First-principles data

Crystal  Case  Theory  Rise of the fragment of 1 Al and 1 Cl (at 113.7 fs) [Å]  Rise of the fragment of 1 Al and 1 Cl (at 135.8 fs) [Å]  Rise of the fragment of 1 Al and 1 Cl (at 161.96 fs) [Å]  Rise of the fragment of 1 Al and 1 Cl (at 200.39 fs) [Å]  Rise of the fragment of 1 Al and 1 Cl (at 247.09 fs) [Å]
initially bare Al(100), then modified (added Cl: 12.6 per nm²)  recoil ejection of AlCl from the surface, kick along the outward normal to the group fragment of 1 Al and 1 Cl as a whole with ligands that it shared with its neighbours, which has 4 Al-Al and 1 Cl-Al bonds to the surface and whose Al lies 3.74 Å below the highest atom, 1.27 nm² cell at 0 K, one trajectory after a recoil of 5.922 eV  r²SCAN molecular dynamics  3.51  4.00  4.50  5.04  5.52